Calculated properties

| compound | case | functional | remark | 1σ scatter of initial-state O 1s core-level binding-energy shifts over 26 sites, each averaged over the O (excluding hydroxyl O) within 4 Å of the defect, with respect to the same atoms in the defect-free structure [eV] |
|---|---|---|---|---|
| amorphous In-Ga-Zn oxide (In:Ga:Zn = 1:1:4) | interstitial H (charge -1; with two electrons trapped on metals) | DFT-r2SCAN | not checked against measurements; a learned potential made the glass; with the core hole its sign may differ; most sites may ionize in a larger cell; some sites aren't minima in HSE06; some sites include a lasting rearrangement of the glass; most sites are probably less stable than at charge +1 | 0.11 |